Calculated properties

According to r2SCAN meta-GGA, Ag on the Ga site in monoclinic gallium(III) oxide (Ga site with 6 O ligands, mean bond length 2.00 Å, net spin moment 0 μB when the charge is +2 and 1 μB when it is +1) (remark: one charge would lose its carrier to a band) has a mass-weighted displacement ΔQ between the charge states (+2/+1) of 1.62 amu^½ Å and a largest displacement of an atom between the charge states (+2/+1) of 0.17 Å.

At the r2SCAN meta-GGA level, O at the [1-210](10-12) STGB in hcp Ru (tilt axis [1-210], boundary plane (10-12)) (0.69 nm² per solute atom) (remark: not checked against measurements) shows a free-surface segregation energy from an interstitial site in bulk Ru (negative if bound) (solute left where the cleavage finds it) of -4.50 eV.

According to RPBE//r²SCAN+rVV10, the reaction O-H* + O-Si(SiCl3)Cl2* → (O)2Si(SiCl3)Cl* + HCl (later ligand exchange; following O-H* + Si2Cl6 → O-Si(SiCl3)Cl2* + HCl; the grafted Si is bonded to one O of the surface; SiCl3 = trichlorosilyl) on amorphous SiO2 with 4.1 OH/nm² (surface cell area 1.45 nm²) (remark: not checked against measurements; may be largely strain; one patch of a glass that a learned potential made) has a reaction energy (to the separated products) of 0.34 eV, a reaction energy (to the adsorbed products, before desorption) of 0.32 eV and a desorption energy of the gaseous product of 0.03 eV.

According to DFT (PBEsol), polar orthorhombic (Pca21) HfO2 with La on 12.5% of the cation sites and compensating vacancies on 3.12% of the O sites ((001) film at 0% biaxial strain, one quasi-random Hf28La4O62 cell) (remark: not checked against measurements) has a lattice constant a of 5.261 Å, a lattice constant b of 5.091 Å and a lattice constant c of 5.140 Å.

According to scalar-relativistic r²SCAN, an isolated pair of neutral Ru and Au atoms (lowest electronic state found, positive if the Au end is positive) has a dipole moment (1.5 Å apart) of 0.17 D, a dipole moment (1.6 Å apart) of 0.33 D, a dipole moment (1.8 Å apart) of -1.08 D, a dipole moment (2 Å apart) of -1.52 D, a dipole moment (2.2 Å apart) of -1.96 D and a dipole moment (2.4 Å apart) of -2.42 D.

At the transition-state theory on optB88-vdW//r²SCAN+rVV10 level, the reaction Hf(NEtMe)4 → C12H31HfN4* + H* (by C-H scission; Hf(NEtMe)4 = tetrakis(ethylmethylamido)hafnium) at a full inhibitor layer of pyridine (bound by pyridine → C5H4N* + ½ H2; 4.7 per nm²), less one molecule per cell, on clean W(110) surface (10 Pa gas pressure, 1.48 nm² cell) (remark: not checked against measurements; assumes that the H is carried off; the inhibitors move aside, over an unknown barrier; with estimated vibrations) shows a log10 of the net rate per site in s⁻¹, ignoring competing reactions (150 °C) of -12.0, a log10 of the net rate per site in s⁻¹, ignoring competing reactions (250 °C) of -11.1 and a log10 of the net rate per site in s⁻¹, ignoring competing reactions (350 °C) of -10.4.

At the r²SCAN with a full core hole level, an O atom (neighbours Zn at 1.94 Å (which has 4 O), Ga at 2.06 Å (5 O), Zn at 2.12 Å (5 O), In at 2.30 Å (5 O); 3.25 Å from the defect) at an O vacancy (charge 0; the missing O was bonded to 3 In and 1 Zn; nearest metals In at 1.8 Å, Zn at 1.8 Å, In at 2.5 Å, In at 3.1 Å and Zn at 3.6 Å) in a-InGaZnO (In:Ga:Zn = 4:2:3) (spectrum broadened by 1 eV, photon energies calibrated using the experimental ZnO peak) (remark: such values missed their lab check; a learned potential made the glass) shows an onset of the O K-edge absorption (where the cross-section reaches 0.25 Mb) of 531.41 eV, a centroid of the O K-edge absorption (over 528 to 548 eV) of 538.43 eV, a peak energy of the O K-edge absorption (1st of 2 peaks) of 534.3 eV and a peak energy of the O K-edge absorption (2nd of 2 peaks) of 541.9 eV.

According to rev-vdW-DF2, a 2-atom Ru cluster adsorbed on Si(111) whose top Si atoms each carry one CH3 (unreacted adsorbed state) (remark: the same calculation in r2SCAN+rVV10 missed its lab check; may include a change of the surface itself; a much lower form may have been missed; rests on an intact structure that is metastable against reacting with the surface; the flat form isn't level) has an energy of the heaped or upright form less the flat-lying form of -0.01 eV.